At the scalar-relativistic r2SCAN level, a pair of neutral Be and Re atoms in vacuum (spin treatment: unrestricted, state: lowest found) (remark: spin-contaminated, so the true ground state's may differ) shows a net number of unpaired spins at a separation of 1.3 Å of 3, a net number of unpaired spins at a separation of 1.4 Å of 3 and a net number of unpaired spins at a separation of 1.8 Å of 3. According to ωB97X-D3(BJ), the formation of Al(SiH<sub>2</sub>CH<sub>3</sub>)(CH<sub>3</sub>)Cl from Al(CH<sub>3</sub>)<sub>2</sub>Cl and SiH<sub>2</sub> via gas-phase insertion has a Hirshfeld charge of the aluminum atom in the product of 0.47 e and a Hirshfeld charge of the silicon atom in the product of 0.15 e. According to binary-encounter-Bethe (BEB) theory on Hartree-Fock orbitals with an ωB97M-V threshold, gaseous PtBr4 (name: platinum tetrabromide) (remark: not checked against measurements; Hartree-Fock's electronic state may differ from DFT's; a ground state's spin is unsure) has an electron-impact ionization rate constant (Maxwellian EEDF, T<sub>e</sub> = 2 eV) of 5.8e-16 m³/s, an electron-impact ionization rate constant (Maxwellian EEDF, T<sub>e</sub> = 3 eV) of 4.8e-15 m³/s, an electron-impact ionization rate constant (Maxwellian EEDF, T<sub>e</sub> = 5 eV) of 3e-14 m³/s and an electron-impact ionization rate constant (Maxwellian EEDF, T<sub>e</sub> = 10 eV) of 1.5e-13 m³/s. At the r2SCAN-D4//PBE0-D3(BJ) level, the gas-phase reaction Sr(iPr-fmd)2 → Sr(iPr-fmd) + iPr-fmd (iPr-fmd: N,N'-diisopropylformamidinato) (remark: not checked against measurements) shows a bond dissociation enthalpy, ΔH_298 of 396.9 kJ/mol. At the ωB97M-V/SMD//B3LYP-D4 level, the second transition state in the aqueous cleavage of the Si-N bond of SiF3-NH2 (a cluster model of silicon nitride) by acid hydrolysis with H3O⁺ (3 further explicit waters, etchant at 1 mol/L, associative path; at this point: H transfer) shows a Wiberg bond order between the central Si and the leaving N of 0.67, a partial charge on the central Si from IAO population analysis of 2.04 e and a charge of the departing N atom in the intrinsic atomic orbital basis of -0.93 e. According to r2SCAN+rVV10, CO<sub>2</sub> on clean Si(100)-p(2×2) with buckled dimers (non-dissociative adsorption, θ = 0.85 nm⁻²) has a sum of the net atomic Bader charges over the adsorbate of -1.43 e and a change in vacuum level on adsorption of 0.62 eV. At the scalar-relativistic Hartree-Fock level, a pair of neutral Ti and Rb atoms in vacuum (spin treatment: unrestricted, state: lowest found) (remark: unlike r2SCAN's) shows a net number of unpaired spins at a separation of 0.25 Å of 3, a net number of unpaired spins at a separation of 0.35 Å of 3, a net number of unpaired spins at a separation of 0.6 Å of 3, a net number of unpaired spins at a separation of 1 Å of 5 and a net number of unpaired spins at a separation of 1.2 Å of 5. At the harmonic transition-state theory on optB88-vdW//rev-vdW-DF2 level, the reaction dmpd* → CH3C(CH)CHC(CH2)CH3* + H* on Ru(10-15) (dmpd: 2,4-dimethylpentadienyl) (remark: the same calculation in rev-vdW-DF2 missed its lab check on barriers) shows a decadic logarithm of the forward rate coefficient in s⁻¹ at 200 °C of 5.9, a decadic logarithm of the forward rate coefficient in s⁻¹ at 300 °C of 7.3, a decadic logarithm of the forward rate coefficient in s⁻¹ at 400 °C of 8.2 and a log10 of the reverse rate coefficient in s⁻¹ per surface site at 300 °C, for unit coverages of the reacting species of 9.8. At the r2SCAN+rVV10 level, Ti(NMe2)4 adsorbed on bare W(110) (coverage 0.88 per nm², reacted: split into TiC8H23N4 (on W) and H (on W), 2 C-H bonds opened and 1 Ti-H bond formed) (remark: this method missed its lab check; other products may be lower) shows a ΔE<sub>ads</sub>, reactive, from the gas phase (exothermic < 0) of -4.99 eV. According to PBEsol ΔSCF on HSE06 geometries, an O atom (bonded to 1 Si at 1.64 Å and 2 Hf at 2.19 to 2.22 Å; 4.5 Å from the defect's centre; 0.9 Å into the amorphous HfO2 from the interface) at an O vacancy (charge 0; 3.1 Å into the amorphous SiO2 from the interface) in a stack of amorphous HfO2 on amorphous SiO2 (remark: atoms' shifts narrowly missed their lab check; one small model of the interface) has an O 1s binding energy shift relative to the average inside the defect-free amorphous HfO<sub>2</sub> of 0.83 eV, a ΔE<sub>init</sub>(O 1s) relative to the mean binding energy inside defect-free a-HfO<sub>2</sub> of 0.29 eV and a core-hole screening part of the oxygen 1s XPS peak shift from the mean position inside the defect-free amorphous HfO<sub>2</sub> layer of 0.54 eV. At the PBE0-D3(BJ)/SMD//B3LYP-D4 level, the aqueous oxidation of the Ge-Si bond of Ge(SiH3)(OH)2-SiH3 (a cluster model of SiGe) by H2O2 with H3O⁺ (3 further explicit waters, etchant at 1 mol/L, its parts already together, multistep oxidation) (remark: this method missed its lab check; ωB97M-V's barriers for Ge and SiGe are far above those from measured etch rates) shows an effective activation Gibbs energy at 25 °C (maximum rise above the lowest preceding minimum, reactants included) of 86.9 kJ/mol and a base-10 logarithm of the per-bond Eyring rate in s⁻¹ at 25 °C and a pre-associated etchant concentration of 1 mol L⁻¹ of -2.4. According to HSE06 on r2SCAN geometries, an O atom (bonded to 3 In and 1 Zn at 2.00 to 2.22 Å) in amorphous In-Ga-Zn oxide (In:Ga:Zn = 2:2:1) (defect-free, quenched sample 7) (remark: such values missed their lab check; a learned potential made the glass) has a C_Q (e²qQ/h) of ¹⁷O of -1.95 MHz.